RhCo2 (Fd-3m); PBEsol; unit-cell edge length a: 6.558 Å
Ti6AuGa5 (Immm), (001)-oriented surface, 11.8 Å slab; r2SCAN; near-Fermi-level density of states (DOS, window half-width ≈ 0.2 eV): 0.828 states/eV per atom
Zr3SnO8 (Immm); rigid-ion Morse (force field); atomic volume: 13 Å³/atom
ilmenite-type zinc metatitanate, substitutional cobalt impurity at the zinc site (CoZn), substitution level 1/8; HSE06 (remark: doubtful: it includes the strain energy of another functional's geometry); substitutional energy: -0.3 eV
ScNiC2 (P4/nmm); HSE06; theoretical electronic band gap: 0.0 eV
Ba4AsBr5 (Immm); WC; electron band mass: 0.46 mₑ
Pd2PtGe2 (Cmc21); r2SCAN; near-Fermi-level density of states (DOS, window half-width ≈ 0.2 eV): 0.325 states/eV per atom
Ti4Nb3Pt2 (P-3m1), (0001) surface, 8.4 Å film; r²SCAN+SOC; WF: 3.3 eV